Simulation summary

crystal  symmetry  theory  result
Ba2AgIn4Ga3  P-4m2  r²SCAN  Ba 5d partial density of states at the Fermi level per eV per Ba atom 0.33; Ag 4d partial density of states at the Fermi level per eV per Ag atom 0.058; In 5s partial density of states at the Fermi level per eV per In atom 0.045; In 5p partial density of states at the Fermi level per eV per In atom 0.30; Ga 4s partial density of states at the Fermi level per eV per Ga atom 0.023; Ga 4p partial density of states at the Fermi level per eV per Ga atom 0.23
GaLa3Si3  Imm2  r²SCAN  La 5d partial density of states at the Fermi level per eV per La atom 0.62; La 4f partial density of states at the Fermi level per eV per La atom 0.087; Ga 4s partial density of states at the Fermi level per eV per Ga atom 0.024; Ga 4p partial density of states at the Fermi level per eV per Ga atom 0.17; Si 3p partial density of states at the Fermi level per eV per Si atom 0.18